InGaZnO$_4$ with an amorphous structure, O atom (bonded to 1 In, 1 Ga and 1 Zn; to 1 In, 2 Ga and 1 Zn without the defect; 2.74 Å from the defect) at an O vacancy (charge +2; the missing O was bonded to 2 Ga and 1 Zn; nearest metals Zn at 1.9 Å, Ga at 2.1 Å, Ga at 2.7 Å, In at 3.6 Å and Ga at 3.8 Å); r²SCAN (remark: not checked against measurements; a learned potential made the glass; includes a lasting rearrangement of the glass; without the cell's charged background, about 0.2 eV higher per unit of positive charge; with the core hole its sign may differ); O 1s XPS binding energy shift (initial-state approximation) referenced to the mean of all O sites in the defect-free film -0.26 eV; initial-state O 1s core-level shift (CLS) from the same atom's binding energy in the pristine structure -0.59 eV